DFT results

amorphous oxide with a metal composition of In:Ga:Zn = 1:2:1, O atom (bonded to 1 In, 2 Ga and 1 Zn at 1.95 to 2.16 Å), defect-free, melt-quenched sample 3 by HSE06 on r²SCAN geometries (remark: such values missed their lab check; a learned potential made the glass) → ¹⁷O quadrupole coupling constant (C_Q) 2.47 MHz
gas-phase dissociative ionization e⁻ + AsH(iPr) → AsH + iPr⁺ + 2 e⁻ by r²SCAN-D4//ωB97X-D3(BJ) (remark: not checked against measurements) → thermochemical threshold at 0 K 9.54 eV
F/Si(100)-(2×1) with F-Si-Si-F dimers, etch step (*Si)2(*SiF)SiF + H2O(g) → (*Si)2SiF(OH) + *SiHF (H2O breaking the Si-Si dimer bond), simulation cell of 1.18 nm² by HSE06-D3(BJ)//r²SCAN+rVV10 (remark: not checked against measurements) → E_ads = E(surface + reactant) − E(surface) − E(reactant) -0.42 eV, ΔE (separated reactants → product) -1.14 eV
amorphous In-Ga-Zn oxide (In:Ga:Zn = 10:1:1), O atom (neighbours In at 2.03 Å (which has 4 O), In at 2.15 Å (5 O), In at 2.36 Å (6 O); 1.37 Å from the defect) at an O vacancy (charge +2; the missing O was bonded to 3 In; nearest metals In at 2.1 Å, In at 2.3 Å, In at 2.5 Å, In at 2.9 Å and In at 3.4 Å) by r²SCAN (remark: not checked against measurements; a learned potential made the glass; without the cell's charged background, about 0.2 eV higher per unit of positive charge; with the core hole its sign may differ) → ΔEB(O 1s, initial state) with respect to the pristine-film O average 0.60 eV, initial-state ΔBE(O 1s) vs. the same atom without the defect 0.62 eV
HfO2 (Pca21), C on O's site, charge -1, spin 1/2, on the O site with 4 Hf at a mean 2.18 Å, about C1 symmetry, nucleus: O with 4 Hf at 2.12 to 2.26 Å, 2.53 Å from the atom with the most spin by PBEsol on HSE06 geometries (remark: the electron may be partly the host's own) → a_iso(¹⁷O) -27.7 MHz, axial component of the ¹⁷O hyperfine tensor, (A∥ − A_iso)/2 -11.4 MHz, e²qQ/h for ¹⁷O -1.13 MHz, Voronoi spin population of the atom 0.075 electrons
InGaZnO4 in the amorphous state, In atom (bonded to 5 O; to 6 O without the defect; 2.90 Å from the defect) at interstitial H (charge +1; as a hydroxyl; nearest metals Zn at 2.4 Å, In at 2.7 Å, In at 2.9 Å, Zn at 2.9 Å and In at 2.9 Å) by LAK on r²SCAN geometries (remark: such values missed their lab check, which had only other elements; a learned potential made the glass; includes a lasting rearrangement of the glass) → ¹¹⁵In nuclear quadrupole coupling constant (C_Q) 246 MHz
α-cristobalite SiO2(101) terminated by 4.9 non-geminal single silanol groups per nm², reaction O-SiH2I* + NH3 → O-SiH2(NH2)* + HI (co-reactant's ligand exchange; following O-H* + SiH2I2 → O-SiH2I* + HI; the grafted Si is bonded to one O of the surface), A = 1.63 nm² per surface cell by HSE06-D3(BJ)//r²SCAN+rVV10 (remark: r2SCAN+rVV10 missed its lab check on barriers; a lower path may exist; the saddle covers only part of the step) → Ea (relative to the adsorbed state) 0.59 eV, TS energy vs. separated reactants -0.11 eV, ΔE‡_rev (referenced to an intermediate) 0.54 eV, overall kinetic barrier for reaction and desorption (largest cumulative climb between any state and a later one) 0.83 eV
cubic yttrium oxide (Ia-3, cubic), Zr-for-Y substitution, minimum-energy configuration at every charge state by HSE06 (remark: the supercell may bias an open shell's anisotropy; not checked against measurements) → formation energy sensitivity to equibiaxial tensile strain in the (001) plane for the defect with charge 0, ∂E_form/∂ε 46 meV/%, dE_f/dε for uniaxial stress ∥ [110] (ε > 0 in tension, q = 0, min. over orientations) 8 meV/%, strain sensitivity of the defect formation energy under [110] uniaxial tensile stress, signed maximum over orientations (q = 0) 30 meV/%
clean β-Ga2O3(010), ligand transfer O* + SO2Cl2 → O-SO2Cl* + Cl*, which hands Cl to a top Ga atom (originally bonded to 3 O), surface area of 1.37 nm² per cell by r²SCAN+rVV10 (remark: not checked against measurements; the surface is metastable, as it has a lower form) → activation energy Ea, referenced to the adsorbed state 0.41 eV, ETS relative to the separated reactants -0.68 eV, activation energy of the reverse reaction 3.14 eV, overall activation barrier (maximum energy increase from any state to a subsequent one) 0.41 eV
one Ag atom on suspended single-layer 1H-MoS2 with two vertically aligned S vacancies, one per face by HSE06+rVV10 on r²SCAN+rVV10 geometries (remark: not checked against measurements) → energy barrier for passing through the monolayer from the landing site 4.00 eV
+2 charged peroxide defect (self-trapped holes) in amorphous indium gallium zinc oxide (In:Ga:Zn = 1:1:2), mean value for sites at the upper valence band edge, Fermi level at Ec, measured from the defect-free film by HISS (remark: a learned potential made the glass; not checked against measurements, and a related check on crystals missed) → E_f (q = +2) 4.67 eV
Ga in place of one Co atom 3.0 Å below the Co/Si-terminated CoSi(100) surface by BEEF-vdW on rescaled rev-vdW-DF2 geometries (remark: the same calculation in rev-vdW-DF2 missed its lab check on pure metals; metastable, as a structure with a displaced host atom lies lower) → E_seg (vs. equivalent site 4.3 Å deep, negative when this site is preferred) -0.42 eV
Me-amd adsorbed on Si-terminated IrSi(011) (axes b < a < c), Me-amd: N,N'-dimethylacetamidinate by rev-vdW-DF2 → smallest bond length between N of the adsorbate and Si of the surface 1.85 Å, d_max(C-N) within the adsorbate 1.48 Å, r(C–C) within the adsorbate 1.51 Å
isolated neutral O–S atom pair, lowest electronic state identified by scalar-relativistic r²SCAN → HOMO eigenvalue at an interatomic distance of 0.35 Å -5.94 eV, HOMO eigenvalue at an interatomic distance of 0.4 Å -5.65 eV, HOMO eigenvalue at an interatomic distance of 0.45 Å -5.36 eV, HOMO eigenvalue at an interatomic distance of 0.5 Å -5.09 eV, HOMO eigenvalue at an interatomic distance of 0.6 Å -4.27 eV, HOMO eigenvalue at an interatomic distance of 0.7 Å -4.83 eV
the gas-phase protolysis SiHCl3 + HN(CH3)2 → SiHCl2N(CH3)2 + HCl by ωB97M-V//ωB97X-D3(BJ) (remark: this method missed its lab check on activation energies; the saddle lies below the separated products) → ΔH‡ (298 K, singlet path, vs. separated reactants) 13.4 kJ/mol
isolated neutral Zn–Cs atom pair, lowest electronic state located, positive if the negative end points away from Cs by scalar-relativistic r²SCAN → μ at 0.3 Å separation -0.47 D, μ at 0.35 Å separation -0.14 D, μ at 0.4 Å separation -0.24 D, μ at 0.45 Å separation -0.13 D, μ at 0.5 Å separation -1.25 D, μ at 0.6 Å separation 0.16 D
bare wz-ZnO(10-10), ligand transfer O* + COF2 → O-COF* + F*, which hands F to a top Zn atom (originally bonded to 3 O), surface area of 1.34 nm² per cell by r²SCAN+rVV10 (remark: not checked against measurements) → E_ads of the reactant prior to reaction (more negative = stronger binding) -1.49 eV, ΔE_rxn (separated reactants → product) -2.39 eV
clean (110) facet of W, reaction Hf(NMe2)4 → C8H23HfN4* + H* (by C-H scission; Hf(NMe2)4 = tetrakis(dimethylamido)hafnium) at a full inhibitor layer of benzaldehyde (bound by benzaldehyde → C7H5O* + ½ H2; 2.0 per nm²), less one molecule per cell,, A = 1.48 nm², P = 10 Pa by transition-state theory on r²SCAN+rVV10 (remark: not checked against measurements; with estimated vibrations) → Arrhenius activation energy of the reaction from the adsorbed state at 250 °C 0.73 eV, lg(A/s⁻¹) for the forward reaction of the adsorbed reactant, T = 250 °C 13.1, lg(k/s⁻¹) for the reaction starting from the adsorbed state, 250 °C 6.1, log10 of the back-reaction rate constant in s⁻¹ at 250 °C -2.2, log10 γ (γ = reaction probability per collision) at 250 °C 0.0
the gas-phase dissociation MoF4(OH) → MoF4 + OH by PBE0-D3(BJ)//ωB97X-D3(BJ) (remark: not checked against measurements) → bond strength (BDE, 0 K) 3.27 eV
the reactant complex of the gas-phase oxidative addition Ir(EtCp) + CH3CH2I → Ir(C2H5)(EtCp)I, triplet by ωB97X-D3(BJ) → relative entropy at 298 K and 1 bar (vs. separated reactants) -171.6 J/(mol K), Hirshfeld partial charge summed over the first reactant's atoms -0.20 e, α minus β electron population on the first reactant's atoms 1.83
α-gallium nitride, pair made of a P-for-N substitution and a N monovacancy, minimum-energy configuration at every charge state by DD-r²SCAN (remark: not checked against measurements) → V_rel (q = 0) 11.7 Å3, formation energy sensitivity to equibiaxial tensile strain in the (001) plane for the defect with charge 0, ∂E_form/∂ε -200 meV/%, dE_f/dε for uniaxial stress ∥ [100] (ε > 0 in tension, q = 0, min. over orientations) -95 meV/%, strain sensitivity of the defect formation energy under [100] uniaxial tensile stress, signed maximum over orientations (q = 0) -12 meV/%
the gas-phase dissociative electron attachment e⁻ + BMe2(O2CH) → BMe2 + O2CH⁻ by CCSD(T)//ωB97X-D3(BJ) (remark: not checked against measurements) → thermochemical threshold at 0 K 2.24 eV
amorphous oxide with a metal composition of In:Ga:Zn = 2:2:1, Ga atom (neighbours O at 1.90, 1.91, 1.95 and 1.97 Å; H at 1.67 Å; nearest metal Zn at 2.88 Å; 1.67 Å from the defect) at interstitial H (charge -1; as H on metal; nearest metals Ga at 1.7 Å, Zn at 1.7 Å, In at 3.0 Å, Ga at 3.0 Å and In at 3.2 Å) by HSE06 on r²SCAN geometries (remark: such values missed their lab check; a learned potential made the glass; usually not the lowest form at this charge; includes a lasting rearrangement of the glass; the sign means little, as η is near 1) → ⁷¹Ga C_Q -14.2 MHz, ηQ 1
amorphous TiO2 with 4.1 OH/nm², reaction C5H13O2Si* + H2 → C5H14O2Si + H* at a full inhibitor layer of trimethoxy(propyl)silane (bound by Si(nPr)(OMe)3 + H* → SiC5H13O2* + CH4O; 2.0 per nm²), A = 1.46 nm², P = 10 Pa by transition-state theory on ωB97M-V//r²SCAN+rVV10 (remark: r2SCAN+rVV10 missed its lab check on layers' densities and losses; one patch of a glass that a learned potential made; the loss may only thin the layer) → log10 of the site-normalized net reaction rate in s⁻¹ at 150 °C, with competing channels neglected -25.6, log10 of the site-normalized net reaction rate in s⁻¹ at 250 °C, with competing channels neglected -20.2, log10 of the site-normalized net reaction rate in s⁻¹ at 350 °C, with competing channels neglected -16.5, log10 of the site-normalized net reaction rate in s⁻¹ at 450 °C, with competing channels neglected -13.9